compound; symmetry; functional; remark; highest-frequency Γ mode without LO–TO splitting [cm⁻¹]
In2Pb2STe4; P-3m1, #164; DFT-LDA; without LO-TO splitting; 193
Cu2Si; Immm, #71; DFT-LDA; without LO-TO splitting; 302
Pt3Ru6NbTa2; C2/m, #12; GGA-PBEsol; without LO-TO splitting; 237
ordered Pb2BeS1.5Se1.5; C2/m, #12; r2SCAN meta-GGA; without LO-TO splitting; 626